Within DFT-PBE, potassium bismuthate (R-3c, #167) (remark: doubtful: it includes the strain energy of another functional's geometry) is found to have a formation enthalpy of -1.1 eV atom⁻¹.

Se on the P site (Se_P) in gallium phosphide (1 out of 16) was studied in DFT-PBE, where its computed widest DOS gap near the Fermi level E_F equals 1.359 eV and its computed energy separation between the highest filled and lowest empty states equals 0.000 eV. When undoped GaP (zincblende, F-43m) is measured, the band gap is 2.27 eV (300 K).